Simulation summary

With rev-vdW-DF2, we obtain for the band of the Hf-O stretch of OH bonded to Hf (mixed with the motion of the slab's own bonds; the highest in wavenumber of 3 such; one mode per cell) at the reacting site before the step Hf-O-H* + SiH(NMe2)3 → Hf-O-SiH(NMe2)2* + HNMe2 (earlier: HfCl4 binds at O-H and loses Cl as HCl, then H2O replaces the grafted group's Cl with OH, releasing HCl (three times)) on α-cristobalite SiO2(101) with 4.9 single silanols per nm² (1.6 nm² cell) an avg. bond length (stretching bonds) of 1.925 Å. With r²SCAN, we obtain for an O atom (bonded to 1 In, 1 Ga and 2 Zn; 3.46 Å from the defect) at an O vacancy holding one H (charge -1; as H on metal; the missing O was bonded to 2 In and 1 Zn; nearest metals In at 1.8 Å, In at 1.9 Å, Zn at 2.2 Å, Ga at 2.8 Å and Ga at 3.0 Å) in amorphous InGaZnO4 (remark: such values missed their lab check; a learned potential made the glass; the structure isn't a minimum in HSE06; it may ionize in a larger cell; metals trap two of the electrons, and in HSE06 such forms are almost never as stable as charge +1) a ¹⁷O C_Q of 2.61 MHz and an electric-field-gradient (EFG) asymmetry η of 0.73. Calculations on an O atom (bonded to 1 In and 3 Zn; 3.09 Å from the defect) at interstitial H (charge +1; as a hydroxyl; nearest metals Zn at 2.4 Å, Zn at 2.4 Å, Zn at 2.5 Å, Zn at 2.6 Å and In at 2.8 Å) in amorphous In-Zn oxide (In:Zn = 1:2) with HSE06 on r2SCAN geometries (remark: such values missed their lab check; a learned potential made the glass) yield a ¹⁷O C_Q of 3.44 MHz. Calculations on the etch step O3(g) → O (on 1 S) + O2 (near the surface, with no covalent bond to it) (O3 breaking its O-O bond) on monolayer MoS2 sheet (cell area 1.40 nm²) with r2SCAN+rVV10 yield a transition-state Bader charge of the reacting S atom of -0.28 e. Calculations on the Te–Ga complex (Te_As–Ga_As) in ZB GaAs (charge 0, spin 1/2, about Cs symmetry, nucleus: Te with 4 Ga at 2.67 to 2.77 Å, part of the defect, 3.94 Å from the atom with the most spin) with HSE06 (remark: the isotropic part lacks core polarization; in a test radical the isotropic part was over 25% off the all-electron value) yield a smallest-magnitude principal value of the ¹²⁵Te hyperfine tensor of -126 MHz, a second-largest-magnitude principal hyperfine constant of ¹²⁵Te of -132 MHz and a largest-magnitude principal value of the ¹²⁵Te hyperfine tensor of -300 MHz. Calculations on an O atom (neighbours Ga at 1.83 Å (which has 4 O), Zn at 1.97 Å (4 O), In at 2.10 Å (4 O); 3.11 Å from the defect) at an O vacancy holding one H (charge 0; as H on metal; the missing O was bonded to 1 In and 2 Ga; nearest metals Ga at 1.8 Å, Ga at 2.0 Å, In at 2.4 Å, Zn at 3.3 Å and In at 3.6 Å) in amorphous indium gallium zinc oxide with an atomic ratio of In:Ga:Zn = 1:3:2 with r²SCAN (remark: not checked against measurements; a learned potential made the glass; this form is never the stable one in HSE06) yield an A_iso(¹⁷O) of -69.3 MHz, a smallest-magnitude principal value of the ¹⁷O hyperfine tensor of -57.0 MHz, an intermediate-magnitude ¹⁷O A-tensor principal component of -57.1 MHz and a ¹⁷O HFC tensor principal value of greatest magnitude of -93.8 MHz. Calculations on hexagonal InN (P63mc) (wurtzite phase, under pure shear stress on the (0001) plane in the [2-1-10] direction) with r²SCAN yield a ΔV/V0 at shear strain γ = 21% of -1.6 %, a ΔV/V0 at shear strain γ = 24.5% of -2.3 %, a ΔV/V0 at shear strain γ = 28% of -3.2 %, a ΔV/V0 at shear strain γ = 29.8% of -3.7 % and a ΔV/V0 at shear strain γ = 31.5% of -4.2 %. With BEEF-vdW on rev-vdW-DF2 geometries, we obtain for an ordered monolayer of the phosphonic acid C12H24F3O3P (R-PO(OH)2 → RPO3H* + ½ H2, R = 12,12,12-trifluorododecyl) on clean rhodium (111) surface (1-molecule cell, 3.22 molecules/nm²) (remark: not checked against measurements) an energy change per molecule on reaction of the gas with the uncoated surface (negative if energy is released) of -1.91 eV and a surface work function prior to functionalisation of 5.37 eV. Calculations on the vacancy–Be complex (v_Al–Be_Al) in wurtzite AlN (charge -1, spin 3/2, about Cs symmetry, nucleus: Al with 4 N at 1.87 to 1.89 Å, 5.02 Å from the atom with the most spin) with PBEsol on HSE06 geometries (remark: a state with opposed spins is lower; the ground state is unsure) yield a local spin population from Voronoi analysis of 0.005 electrons. Calculations on the SiHCl3* → SiCl3* + H* reaction on Ru-precovered (16.5 Ru/nm²) RuSi(110) of CsCl type with Ru/Si termination (A = 0.97 nm²) with optB88-vdW//rev-vdW-DF2 (remark: the same calculation in rev-vdW-DF2 missed its lab check on clean surfaces' barriers; the program warned about an electronic state; an adsorbed state may be short-lived; it may split as it lands; the saddle is mainly another motion than the bond's breaking) yield a reaction barrier measured from the adsorbed reactant of 0.12 eV. Calculations on the reaction Si-Si + HBr → Si-Br + H-Si of one molecule with one Si-Si bond in silicon (amorphous, hydrogenated, 10 at.% H, cell formula H12Si108) (one 2.33 Å Si–Si′ bond selected for low TS energy, attacked Si with 4 Si nearest neighbors, leaving Si′ with 4, ∠Si–Si′–Si = 89°, 111°, 134° from this bond) with rev-vdW-DF2 on r2SCAN+rVV10 geometries (remark: the same calculation in r2SCAN+rVV10 missed its lab check on reaction energies; a learned potential made the glass; other bonds change too; some cells of the glass have a lower form; the attacked bond doesn't fully break) yield an E(product) − E(empty glass) − E(free molecule) of -0.49 eV. Calculations on the Sc–B complex (Sc_Si–B_Si) in 4H-SiC (P63mc) (4H polytype, charge -1, spin 1/2, on the hexagonal site of Si and the quasi-cubic site of Si, about Cs symmetry, nucleus: B with 4 C at 1.69 to 1.82 Å, part of the defect, 1.69 Å from the atom with the most spin) with HSE06 yield a ¹¹B quadrupolar coupling constant CQ of -0.45 MHz, an EFG asymmetry (Vxx − Vyy)/Vzz of 0.84, a local spin population from Voronoi analysis of -0.007 electrons, a l = 0 projected spin population in the atom's PAW sphere of -0.005 electrons and a p-projected spin magnetization within the atom's PAW sphere of -0.011 electrons.